LC-ωPBE-D3(BJ)/SMD//B3LYP-D4 predicts that the aqueous cleavage of the Si-N bond of Si(NH2)3-NHSi(CH3)3 (a cluster model of SiCN) by water (helped by H3PO4) (3 further explicit waters, etchant at 1 mol/L, associative path) (remark: this method missed its lab check; the change with temperature is unreliable; the vibrations don't confirm a saddle; probably overstates the barrier, as another protonated group would leave first; ωB97M-V's Si-N barriers are far below those from measured etch rates) has a log10 of the Eyring rate per bond in s⁻¹ (80 °C, 1 mol/L of etchant) of -0.9 and a log10 of the Eyring rate per bond in s⁻¹ (160 °C, 1 mol/L of etchant) of 1.8.